* cesium selenide (Cs<sub>2</sub>Se) (No. 43), (010) surface plane, film thickness 14.4 Å: HSE06 valence band maximum below the vacuum level 3.0 eV
* CrGe<sub>2</sub>F<sub>6</sub> (No. 2), 2D slab, 1L: rVV10 valence band maximum below the vacuum level 3.6 eV
* VCa<sub>3</sub>N<sub>3</sub> (No. 63), (001) surface plane, film thickness 5.0 Å: PBEsol valence band maximum below the vacuum level 3.0 eV
* ordered Mg<sub>0.5</sub>Cd<sub>0.5</sub>S<sub>0.75</sub>Te<sub>0.25</sub> (No. 156), (11-20) surface plane, film thickness 4.2 Å: HSE06 valence band maximum below the vacuum level 6.6 eV